MgVSiO4 (Imma)
functional: r2SCAN+U
shear modulus: 117 GPa
Young's modulus: 294 GPa

RhSF (C2/m)
functional: HSE
computed band gap: 2.11 eV

Fe2Ni (I4/mmm)
functional: r²SCAN
net magnetic moment: 2.09 μB per atom

ScCr2Co (Pmma)
functional: r²SCAN
volume: 14.4 Å³ per atom

TaAu5 (P-3m1)
functional: the learned potential PET-MAD, at its own relaxed structure and not DFT's
volume in a learned potential, at its own relaxed structure: 17.76 Å³ per atom
formation energy in a learned potential, at its own relaxed structures: 0.016 eV per atom
energy above rivals in a learned potential, at its own relaxed structures: 73 meV per atom

W4Mo (501) (I4/m)
functional: r²SCAN
surface energy: 3.60 J/m²

Ta2MoSi2N6 (P63/mmc)
functional: r²SCAN
net magnetic moment: 0.00 μB per atom

Mg11Mn7Fe2GaRhTiGe7O40 (R3m)
functional: r2SCAN+U
remark: the magnetic order is undecided
largest atomic moment: 4.19 μB
magnetisation: 0.24 T
lead of parallel spins over the best other order: -144.6 meV per magnetic atom

CaNiIn2O5 (P2/m)
functional: r2SCAN+U
computed band gap: 1.78 eV

TiNiSi-type MnCoSi, double counting: fixed, kelvin: 600
functional: r2SCAN+DMFT at 600 K with a fixed double counting, paramagnetic
paramagnet's gap by DMFT: 0.0 eV
paramagnet's largest lasting local moment along one axis by DMFT: 2.55 μB
largest instantaneous local moment along one axis by DMFT: 2.98 μB

Sc2Ge5 (Imma)
functional: r²SCAN
density: 5.20 g/cm³
energy above competing phases: 27 meV/atom
cohesive energy: 4.41 eV/atom
states at Fermi level: 0.30 per eV per atom

PtTi4N3 (P63/mmc)
functional: r²SCAN
formation energy: -1.65 eV per atom